Calculated properties

[rev-vdW-DF2//r2SCAN+rVV10] OH-terminated α-cristobalite SiO2(101) with 4.9 OH nm⁻² as single silanols, reaction La-O-H* + SiCl4 → La-O-SiCl3* + HCl (next cycle's ligand exchange; following O-H* + LaCp3 → O-La(C5H5)2* + CpH and then O-La(C5H5)2* + H2O → O-La(C5H5)(OH)* + CpH and then O-La(C5H5)(OH)* + H2O → O-La(OH)2* + CpH; the grafted La is bonded to two O and two OH of the surface), cell area 1.63 nm² (remark: not checked against measurements; the starting surface has a lower form): E_ads before reaction (negative = bound) = -1.19 eV, reaction energy from separated reactants to separated products = -0.92 eV, reaction energy from isolated reactants to adsorbed products (before desorption) = -1.22 eV, desorption energy of the gaseous byproduct = 0.30 eV